a (100)-oriented orthorhombic tungsten ruthenium oxide WRuO₄ surface (Cmmm) (d_slab = 13.5 Å) was studied in PBEsol, where its density of states N(E) averaged over approximately EF ± 0.2 eV equals 0.534 states/eV per atom.